| Formula | Theory | Remark | Result |
|---|---|---|---|
| amorphous Co44Fe33B23 | r2SCAN meta-GGA | a learned potential made the glass | density 7.842 g/cc; mean coordination number 12.2; average bond length 2.420 angstrom; E_form -0.00718 eV/atom |
| amorphous silicon yttrium calcium oxynitride (Y/(Si+Y+Ca) = 0.31, Ca/(Si+Y+Ca) = 0.05, N/(N+O) = 0.58) | r2SCAN+rVV10 | a learned potential made the glass | density 3.714 g/cc; Young's modulus 141 GPa; ⟨CN_cation⟩ 4.83; average bond length 2.031 angstrom; E_form -2.14 eV/atom |
| amorphous Fe44Co36Nb20 | r2SCAN meta-GGA | a learned potential made the glass | density 8.377 g/cc; mean coordination number 12.6; average bond length 2.635 angstrom; E_form 0.0879 eV/atom |
| a-Hf0.77Sr0.23O1.77 | r2SCAN+rVV10 | a learned potential made the glass | density 8.107 g/cc; Young's modulus 113 GPa; ⟨CN_cation⟩ 6.37; average bond length 2.219 angstrom; E_form -3.65 eV/atom |